First-principles data

1. orthorhombic WRh2Co (space group #40): r2SCAN+rVV10 electronic density of states near the Fermi level (within about 0.4 eV) 0.568 states/eV per atom, spin polarization P close to the Fermi level -6.41 %, largest single-site spin moment (m_max) 1.400 μB
2. MnCoFe2 (space group P4/mmm), 1 + 1 superlattice: DFT (PBEsol) electronic density of states near the Fermi level (within about 0.4 eV) 1.188 states/eV per atom, spin polarization P close to the Fermi level 6.36 %, largest single-site spin moment (m_max) 2.278 μB
3. ScTiCuAl3 (space group P-6m2), 2 + 2 superlattice: r2SCAN meta-GGA electronic density of states near the Fermi level (within about 0.4 eV) 0.542 states/eV per atom
4. MnAsTe2 (space group R-3m), 4 + 4 superlattice: DFT (PBEsol) electronic density of states near the Fermi level (within about 0.4 eV) 0.615 states/eV per atom, spin polarization P close to the Fermi level -15.68 %, largest single-site spin moment (m_max) 3.953 μB
5. tetragonal FeNiZn4Ag2 (space group #123): SOGGA electronic density of states near the Fermi level (within about 0.4 eV) 0.531 states/eV per atom, spin polarization P close to the Fermi level -26.94 %, largest single-site spin moment (m_max) 2.288 μB
6. cubic MnCr (space group #221), (1,1) superlattice: DFT-LDA electronic density of states near the Fermi level (within about 0.4 eV) 1.550 states/eV per atom, largest single-site spin moment (m_max) 0.000 μB
7. tetragonal MoPdCoNiGe2 (space group #99), (2,2) superlattice: r2SCAN meta-GGA (remark: doubtful: the average over energy may be far from the value at the Fermi level itself, and can even change the other way) electronic density of states near the Fermi level (within about 0.4 eV) 0.798 states/eV per atom
8. tetragonal HfPd2Cu (space group #123): DFT-LDA electronic density of states near the Fermi level (within about 0.4 eV) 0.877 states/eV per atom
9. hexagonal EuAgAs (space group #194): SOGGA11 (remark: doubtful) electronic density of states near the Fermi level (within about 0.4 eV) 2.413 states/eV per atom
10. Cs2MoI3Br3 (space group P3m1), 1 + 1 superlattice: DFT (PBEsol) electronic density of states near the Fermi level (within about 0.4 eV) 0.417 states/eV per atom, spin polarization P close to the Fermi level 93.64 %, largest single-site spin moment (m_max) 1.618 μB
11. tetragonal TaAu4Ag (space group #123): r2SCAN meta-GGA electronic density of states near the Fermi level (within about 0.4 eV) 0.412 states/eV per atom
12. cubic HfFe4Zn (space group #216): DFT (PBEsol) electronic density of states near the Fermi level (within about 0.4 eV) 0.837 states/eV per atom, spin polarization P close to the Fermi level -5.12 %, largest single-site spin moment (m_max) 1.552 μB
13. orthorhombic BaAu2AlGa (space group #25), (1,1) superlattice: r2SCAN meta-GGA (remark: doubtful: differences from other cells or methods may come from unequal k-meshes, smearings or other settings) electronic density of states near the Fermi level (within about 0.4 eV) 0.514 states/eV per atom
14. tetragonal TaVIr2 (space group #123), (1,1) superlattice: r2SCAN meta-GGA electronic density of states near the Fermi level (within about 0.4 eV) 0.801 states/eV per atom
15. tetragonal ordered Zr0.5Ti0.5Ir2Cu (space group #123), (2,2) superlattice: vdW-DF-cx (remark: doubtful: the average over energy may be far from the value at the Fermi level itself, and can even change the other way) electronic density of states near the Fermi level (within about 0.4 eV) 0.732 states/eV per atom
16. HfVRuNi (space group P4mm): MS-B86bl electronic density of states near the Fermi level (within about 0.4 eV) 0.978 states/eV per atom